DFT results

CN2Rb2 (space group C2/m, No. 12) / HSE06 under pressure (with r2SCAN's cells and pressures) / volume deformation potential a_V of the smallest direct HSE06 gap: -5.07 eV
FO6SbTa2 (space group Imma, No. 74) / HSE06 under pressure (with r2SCAN's cells and pressures) / volume deformation potential a_V of the smallest direct HSE06 gap: -2.69 eV
CN2Na2 (space group C2/m, No. 12) / HSE06 under pressure (with r2SCAN's cells and pressures) / volume deformation potential a_V of the smallest direct HSE06 gap: -7.46 eV
KBe4P3 (space group P4/mmm) / HSE / volume deformation potential a_V of the smallest direct HSE06 gap: 0.67 eV